Simulation summary

Formula; Space group; Case; Theory; Remark; Result
ordered Ga₀.₇₅Al₀.₂₅N; R3m, no. 160; substitutional As on the N site (As_N) (site 4 of 4), 1-in-16 replacement; SevenNet-0 (machine-learned potential); -; substitutional energy 5.76 eV
AgPd₃Ti₂(110) surface; P4/mmm, no. 123; 8.0 Å thick; PBEsol; -; work function φ 4.40 eV
rhombohedral CuScO₂; -; substitutional Nb on the Sc site (Nb_Sc), 1-in-7 replacement; HSE06; doubtful; "total spin magnetic moment of the cell 2 μ_B; maximum local spin moment 1.425 μ_B"
Sn₃Hf₂S₉Se; Cm, no. 8; -; r2SCAN+D3(BJ); -; me* 0.57 m_e
TaCuAgLiTe₄; P222, no. 16; -; r2SCAN; -; atomic volume 31.6 Å³/atom
Ag₃AuSc₂; P4mm, no. 99; substitutional Zr on the Sc site (Zr_Sc) (next to 9 Ag and 1 Au), 1-in-8 replacement; TASK; -; electronic density of states near the Fermi level (within about 0.4 eV) 0.334 states/eV per atom
TiTa₃C₄(100) surface; I4/mmm, no. 139; 11.0 Å thick; PBEsol; -; work function φ 3.69 eV
TiGeN2O; Cc; (010) surface, 12.0 Å film; TM; doubtful: it includes the strain energy of another functional's geometry; γ_surf 1.46 J/m²
FeVTi₂(110) surface; P4/mmm, no. 123; 8.3 Å thick; HSE06; -; computed band gap 0.00 eV
Rh8Cu; I4/mmm; -; BEEF-vdW; doubtful: it includes the strain energy of another functional's geometry; heat of formation 0.07 eV atom⁻¹
AuKCl₂(100) surface; C2/m, no. 12; 4.1 Å thick; HISS+SOC; -; computed minimum direct energy gap 5.772 eV
Y5Pd4In; P4/mmm; (110) surface, 4.9 Å film; r2SCAN; -; "mean distance to the closest neighbouring atom 2.820 Å; z_max − z_min of the slab's atomic positions 2.627 Å; minimum interatomic distance 2.760 Å"
GaZnIr₂; P4/mmm, no. 123; -; PBEsol; -; "c13 183.6 GPa; c33 357.2 GPa; c44 119.5 GPa; Poisson's ratio (Voigt–Reuss–Hill average) 0.309; polycrystalline longitudinal sound velocity 4.922 km/s; polycrystalline transverse sound velocity 2.588 km/s"
NbW₂TiSe₈; P-6m2, no. 187; neutral Nb antisite on the W site (Nb_W), 36-atom supercell; optB88-vdW; -; electronic density of states near the Fermi level (within about 0.4 eV) 0.469 states/eV per atom
PtSe₂; -; substitutional Al on the Pt site (Al_Pt) in a sheet, 1-in-12 replacement; vdW-DF3-opt1; -; work function φ 5.85 eV
CoNbTaSi₂; Imm2, no. 44; -; r2SCAN; -; "electronic density of states near the Fermi level (within about 0.4 eV) 0.566 states/eV per atom; GH 143.0 GPa; Hill-averaged Young's modulus 355.6 GPa; ΔH_mix relative to Nb₂CoSi₂ (Immm) and Ta₂CoSi₂ (Immm) -1.184 meV/atom; Poisson's ratio (Voigt–Reuss–Hill average) 0.244; polycrystalline longitudinal sound velocity 6.743 km/s"
AuSn5P4; I4/mmm; (100) surface, 5.9 Å film; HSEsol; -; computed band gap 0.00 eV
BiSeBr; P3m1, no. 156; 2D sheet, N = 4 layers; TPSS; doubtful; E_vac − E_VBM 5.31 eV
MgHOF; Pnma; Se substituting for O, 1 in 8; LDA; doubtful: it includes the strain energy of another functional's geometry; substitutional energy 5.65 eV
Ga₂Au₅Ca; Immm, no. 71; -; HSEsol; -; electronic density of states near the Fermi level (within about 0.4 eV) 0.330 states/eV per atom
tetragonal PbCsBr₃; -; -; HSE06; -; computed band gap 2.54 eV
Pd3Ni3Ge2Si; P-62m; (10-10) surface, 5.4 Å film; HSE06; doubtful: it includes the strain energy of another functional's geometry; γ_surf 1.60 J/m²
Ga2Al5N7; R3m; -; r2SCAN; -; heat of formation -1.38 eV atom⁻¹
RbLi2SbBr6; R-3; Pb substituting for Sb, 1 in 4; r2SCAN; -; substitutional energy -0.03 eV